First-principles data

With HSE06 hybrid DFT, we obtain for a Si vacancy near the interface of SiO2 on the polar faces of 4H-SiC (model 3) (5.8 Å into the 4H-SiC from interface 1, the Si face, (0001), of 4H-SiC against SiO2, at a site bonded to 4 C) (remark: one site in one model; this method missed its lab check) a C1̄3 Fermi contact hyperfine constant A_iso of the most spin-polarized atom, charge state -3 of 154.0 MHz.